First-principles data

Ir3V (P63/mmc, No. 194) | vdW-DF-cx (remark: doubtful: it includes the strain energy of another functional's geometry) | ΔE_f: -0.5 eV per atom
NbTi5 (Amm2, No. 38) | MS0 (remark: doubtful: it includes the strain energy of another functional's geometry) | ΔE_f: 0.1 eV per atom